Simulation summary

hydroxylated (101) face of α-cristobalite SiO₂ with 4.9 OH nm⁻² present as single silanols, band of the Si-O stretch of OH bonded to Hf and Si (one mode per cell) at the reacting site before the step O-HfCl3* + MeNH2 → O-HfCl2(NHMe)* + HCl (earlier: HfCl4 binds at O-H and loses Cl as HCl), cell area 1.6 nm² | DFT-PBEsol (remark: not checked against measurements; less sure, as it couples to atoms that were held) | IR band intensity per simulation cell (electric field along the surface normal) 27 km/mol
(0001) surface of β-Si₃N₄ bearing 6.0 NH₂ and 6.0 NH per square nanometer, band of the rock of NH2 bonded to Si (the lower in wavenumber of 2 such; one mode per cell) at the reacting site after the step N-MoF5* + N2H4 → N-MoF4(NHNH2)* + HF (earlier: MoF6 binds at N-H and loses F as HF; one surface proton had also moved), cell area 1.5 nm² | rev-vdW-DF2 (remark: not checked against measurements; the product may have lower forms) | IR band intensity per simulation cell (electric field along the surface normal) 1.1 km/mol
(001) face of silicon (2×1 structure, rest of the surface covered with Cl), band of the Si-Si stretch of SiH bonded to two Cl and Si (mixed with the motion of the slab's own bonds; symmetric Si-Cl stretch of Cl bonded to Si; one mode per cell) at the reacting site after the step SiHCl3(g) → SiHCl2* + Cl* (at the two atoms of one dimer (bare Si and bare Si)), cell area 2.4 nm² | r2SCAN+rVV10 (remark: not checked against measurements; the product may have lower forms; less sure, as it couples to atoms that were held) | IR band intensity per simulation cell (electric field along the surface normal) 1.7 km/mol